DFT results

In2O3 (Ia-3) with Nb on 3.12% of the In sites (9.5×10²⁰ cm⁻³), periodic array of neutral dopants, site beside 6 O, at the undoped r2SCAN lattice, site symmetry 2, no spin-orbit coupling | LAK on r²SCAN geometries (remark: not checked against measurements; another form is close in energy, and other methods may prefer it) | spectral weight kept by the unfolded band (at the Fermi surface) 59 % | share of the band on Nb (at the Fermi surface) 22 % | share of the band on the replaced atom before doping (at the Fermi surface) 1.7 %
aqueous cleavage of the Sn-O bond of Sn(CH3)(OH)2-OSn(OH)2CH3 (a cluster model of a tin-oxo resist) by acid hydrolysis with H3O⁺, 3 further explicit waters, etchant at 1 mol/L, hydrolysis | ωB97M-V/C-PCM//B3LYP-D4 (remark: this method missed its lab check; the change with temperature is unreliable; rough, as its top isn't a saddle; the metal has fewer neighbors than in many solids, so may react far more easily than its film; the metal may hold too few waters; ωB97M-V's barriers on metals are below measured ones; forms with a further bridge, which can be much lower, were left out) | log10 of the Eyring rate per bond in s⁻¹ (80 °C, 1 mol/L of etchant) 9.1 | log10 of the Eyring rate per bond in s⁻¹ (160 °C, 1 mol/L of etchant) 9.9
reduced-density amorphous InGaZnO4 (ρ = 5.24 g cm⁻³), O atom (bonded to 3 Zn; 2.96 Å from the defect) at an O vacancy holding one H (charge +1; as H on metal; the missing O was bonded to 1 In, 1 Ga and 1 Zn; nearest metals Zn at 1.8 Å, In at 2.0 Å, Ga at 2.8 Å, Zn at 3.0 Å and Zn at 3.3 Å) | r2SCAN (remark: not checked against measurements; a learned potential made the glass; the structure isn't a minimum in HSE06; without the cell's charged background, about 0.2 eV higher per unit of positive charge; with the core hole its sign may differ) | initial-state O 1s binding-energy shift (relative to its element's mean in the defect-free film) -0.45 eV | initial-state O 1s binding-energy shift (relative to the same atom without the defect) -0.02 eV
GaP, Ga monovacancy, charge 0, spin 3/2, about Td symmetry, nucleus: Ga with 4 P at 2.36 to 2.38 Å, 2.36 Å from the atom with the most spin, mean of 12 alike | PBEsol on HSE06 geometries (remark: the isotropic part lacks core polarization) | isotropic ⁶⁹Ga hyperfine coupling a -4.28 MHz | axial ⁶⁹Ga hyperfine coupling b (A∥ = a + 2b) 1.61 MHz
HF-adsorbed bixbyite In2O3(111) (1.7 HF/nm², initially bare), reaction HF(g) → HF(surface, split or whole), 1.78 nm² cell | HSE06//r²SCAN+rVV10 (remark: not checked against measurements) | mean reaction energy (from zero up to this coverage) -1.74 eV | mean reaction energy (from 0.6 per nm² up to this coverage) -1.68 eV
pseudomorphic Si0.5Ge0.5(001)-2×1 on the Si lattice (−2.0% strain), with co-adsorbed H on sites surrounding the reaction site, reaction SiHCl3(g) → SiHCl2* + Cl* (dissociative adsorption) at the two atoms of one dimer (bare Ge and bare Ge), 2.36 nm² cell | HSE06-D3(BJ)//r²SCAN+rVV10 (remark: not checked against measurements; one random arrangement of the alloy) | adsorption energy before reaction (negative if bound) -0.62 eV | reaction energy (from the separated reactants to the product) -1.86 eV
BC adspecies on the Si termination of CoSi2(111) | r²SCAN+rVV10//rev-vdW-DF2 (remark: the same calculation in rev-vdW-DF2 missed its lab check) | formation energy (against BH3(g), CH4(g) and H2(g)) 1.40 eV
a-Al2O3 with a surface OH coverage of 7.2 per nm², reaction [C5HF6O2]* + Mo(CO)6 → [C5HF6O2]Mo(CO)5* + CO at a full inhibitor layer of hexafluoroacetylacetone (enol) (bound by Hhfac + OH* → C5HO2F6* + H2O; 2.7 per nm²), 1.11 nm² cell | rev-vdW-DF2//r²SCAN+rVV10 (remark: not checked against measurements; from a constrained structure, not a true saddle; one patch of a glass that a learned potential made; the slab has a lower form) | transition-state energy (relative to the separated reactants) 1.47 eV | activation barrier (from the adsorbed state) 1.88 eV